DFT results

r2SCAN molecular dynamics predicts that the recoil ejection of N from the surface of rearranged form of bare β-Si3N4(0001) (kick 50° from the outward normal at a random open azimuth to the N atom, which has 2 N-Si bonds to the surface and is outermost, 1.50 nm² cell at 0 K) (remark: not checked against measurements; from the kinematics of one elastic head-on hit from behind, so not a sputtering threshold) has an E_min for He ions to deliver the threshold recoil of 15.0 eV, an E_min for Ne ions to deliver the threshold recoil of 10.7 eV, an E_min for Ar ions to deliver the threshold recoil of 13.5 eV, an E_min for Kr ions to deliver the threshold recoil of 21.2 eV, an E_min for Xe ions to deliver the threshold recoil of 29.8 eV and a minimum incident electron energy to transfer the threshold recoil energy of 62.5 keV.
transition-state theory with Eckart tunneling on PBE0-D3(BJ)//ωB97X-D3(BJ) gives the gas-phase reaction Ru(dmbd)(CO)2 + Si(NH2)4 → RuH(NHSi(NH2)3)(dmbd)(CO)2 (second reactant: a molecular model of an amino group; surface modeled: silicon nitride; dmbd: 2,3-dimethylbutadiene) (remark: not checked against measurements; the pair has a much lower bound form, so the molecule may stay on the site instead; part of the path wasn't followed, so the barrier may be higher) a log₁₀ of the rate coefficient in cm³ molecule⁻¹ s⁻¹ at 100 °C in the high-pressure limit of -26.5, a log₁₀ of the rate coefficient in cm³ molecule⁻¹ s⁻¹ at 200 °C in the high-pressure limit of -24.3, a log₁₀ of the rate coefficient in cm³ molecule⁻¹ s⁻¹ at 300 °C in the high-pressure limit of -22.8 and a log₁₀ of the rate coefficient in cm³ molecule⁻¹ s⁻¹ at 400 °C in the high-pressure limit of -21.7.
PBE0-D3(BJ)//ωB97X-D3(BJ) predicts that the gas-phase dissociative ionization e⁻ + Zr(O)H2 → Zr(O)H⁺ + H + 2 e⁻ (remark: not checked against measurements) has a thermodynamic threshold (T = 0 K) of 9.88 eV.
RPBE predicts that B at the coincidence boundary between Ir (111) and Ti (0001) (solute coverage 1 atom per 1.02 nm², 16:13 coincidence cell, 13.9° rotation, Ti strained 2.7% and 2.7%) (remark: not checked against measurements; an idealized interface, with no sites tried inside the Ti; the interface's composition is only metastable) has an impurity segregation energy at the preferred site with respect to an interstitial position in bulk Ir (negative = exothermic) of -1.19 eV.
r2SCAN+rVV10 predicts that La-doped zinc-blende Al0.75Sc0.25N (8.33% of cations replaced) (σ = 0, single SQS configuration, Al32Sc12La4N48) has a volume per cation of 24.06 Å³.
r2SCAN on r2SCAN+rVV10 geometries predicts that intact adsorbed RuO4 on clean Ir(111) surface (adsorbed at an areal density of 0.98/nm²) (remark: at best metastable, as a reacted form is lower) has a WF after adsorption of 6.07 eV.
DD-PBE0 on HSE06 geometries predicts that Ga on Zn's site next to a vacancy of In in InGaZnO4 in P2/m (Ga and Zn ordered in rows, charge -1, spin 1/2, on the In site with 6 O at a mean 2.19 Å, about Cs symmetry, nucleus: In with 6 O at 2.10 to 2.27 Å, 2.22 Å from the atom with the most spin, mean of 2 alike) (remark: the isotropic part lacks core polarization) has a Fermi contact hyperfine parameter a of ¹¹⁵In of -77.1 MHz and an anisotropic ¹¹⁵In hyperfine interaction constant b (A∥ = a + 2b) of -2.11 MHz.
r2SCAN+rVV10 predicts that anatase TiO2 with 4 Sc for Ti and 4 Sb for Ti in 8 formula units (lowest arrangement found, stress-free, space group I-4m2) (remark: not checked against measurements) has a smallest unit-cell parameter of 3.916 Å, a length of the second-longest cell vector of 3.916 Å, a length of the longest unit-cell vector of 10.355 Å, a volume per formula unit of 39.71 Å³ and a Δr_max from ideal atomic positions of 0.20 Å.
transition-state theory on r2SCAN+rVV10 predicts that the reaction O-H* + Ru(EtCp)2 → O-Ru(EtCp)* + EtCpH (Ru(EtCp)2 = bis(ethylcyclopentadienyl)ruthenium) at a full inhibitor layer of octylphosphonic acid (bound by OctPO3H2 + OH* → PC8H18O3* + H2O; 0.7 per nm²) on methylated amorphous SiO2 as a model for SiOCH, with 2.8 Si–CH3 nm⁻² and 1.4 OH nm⁻² (supercell area 1.45 nm², p_gas = 10 Pa) (remark: not checked against measurements; one patch of a glass that a learned potential made; the slab may have a lower form; with estimated vibrations) has a log10 of the attempt frequency for reaction from the adsorbed state in s⁻¹ at 250 °C of 13.2 and a base-10 logarithm of the unimolecular rate constant from the adsorbed state in s⁻¹ at 250 °C of -9.5.
rev-vdW-DF2 gives an ordered monolayer of the carboxylic acid C19H38O2 (R-COOH → RCOO* + H*, R = octadecyl, H* on a surface anion) on pristine anatase TiO2(101) (grafting density 2.58 molecules/nm², 1 per simulation cell) (remark: this kind of calculation missed its lab check; such changes were mostly too negative) a ΔWF upon coating (vacuum-level offset, band bending not included) of -1.08 eV.
optB88-vdW//rev-vdW-DF2 gives HI on the Al-terminated (110) surface of Al3Ti (remark: the same calculation in rev-vdW-DF2 missed its lab check; some starts fell apart, so it may be short-lived) a binding energy to the surface (negative if bound) of -0.34 eV.
HISS gives the •Si≡N3 defect near the interface of Si3N4 on polar-face Al0.25Ga0.75N (interface 2, Al0.25Ga0.75N (000-1) (N face)/amorphous Si3N4, d = 1.0 Å into the Si3N4) (remark: one site in one model; the same calculation in HSE06 missed its lab check) a Hubbard U of the defect level, U_eff, with q = 0 as the middle charge state of 0.45 eV.
transition-state theory on rev-vdW-DF2//r2SCAN+rVV10 gives the reaction SiHCl* → Si* + HCl(g) (elimination from an adsorbed fragment; the group's Cl leaves with one of its own H atoms) bridging neighbouring atoms of two dimers in one row (Si and Si) on H/Si(001)-(2×1), H-covered everywhere but the reaction site (2.36 nm² simulation cell) (remark: not checked against measurements; the reference surface relaxed to a lower form) a log10 of the rate coefficient for crossing the barrier, in s⁻¹, at 400 °C of -2.7, a log10 of the rate coefficient for crossing the barrier, in s⁻¹, at 600 °C of 1.1, a log10 of the rate coefficient for crossing the barrier, in s⁻¹, at 800 °C of 3.5 and a log10 of the rate coefficient for crossing the barrier, in s⁻¹, at 1000 °C of 5.1.
r2SCAN on HSE06 geometries predicts that substitutional C on the N site in wurtzite aluminum nitride (charge state 0, total spin 1/2, point group approx. Cs) has a N↑ − N↓ summed over all Al atoms of 0.13 electrons, a N↑ − N↓ summed over all C atoms of 0.60 electrons and a N↑ − N↓ summed over all N atoms of 0.27 electrons.
HSE06 predicts that a Si dangling bond (backed by three Si, a centre of the Pb family) near the interface of Si(001)/Si2N2O system (0.8 Å into the Si from interface 1, total charge +1, reaction: among the atoms of Si-H + H in a bond of the channel, a step that breaks Si-H and forms Si-Si and H-H) (remark: one path at one site in one model; a more direct path may be much lower; the H2 is bound to the site; this method missed its lab check) has an ETS − [E(DB⁰) + E(H2, gas) + E(h⁺ at Si VBM)] of 0.69 eV.
r2SCAN gives an O atom (bonded to 4 In; 2.85 Å from the defect) at interstitial H (charge -1; as H on metal; nearest metals In at 1.9 Å, In at 1.9 Å, Zn at 2.8 Å, Zn at 2.9 Å and In at 3.1 Å) in amorphous indium zinc oxide with an atomic In:Zn ratio of 5:1 (remark: not checked against measurements; a learned potential made the glass; usually not the lowest form at this charge; includes a lasting rearrangement of the glass; without the cell's charged background, about 0.2 eV higher per unit of positive charge; with the core hole its sign may differ) an initial-state chemical shift of the O 1s binding energy from its mean in the defect-free film of 0.40 eV and a defect-induced initial-state shift in the O 1s binding energy of the same atom of -0.29 eV.